Formula, System, Method, Remark, "Core-level Rh 3d5/2 binding energy (from the Fermi level, calibrated to one measured line) [eV]", Core-level Rh 3d5/2 binding-energy shift (relative to the substrate's own line) [eV], Initial-state part of the Rh 3d5/2 shift (relative to the substrate's own line) [eV], Final-state (screening) part of the Rh 3d5/2 shift (relative to the substrate's own line) [eV]
clean Rh(111), "surface Rh atom (bonded to 9 Rh, and to S of the adsorbate; 0.1 Å above the adsorbate-free surface's top heavy atom; one of 2 alike) beside intact adsorbed MeSH, surface concentration Γ = 1.01 nm⁻²", r2SCAN ΔSCF on r2SCAN+rVV10 geometries, "its lab check passed, but had no case like this; at best metastable, as a reacted form is lower", 307.11, -0.11, -0.25, 0.14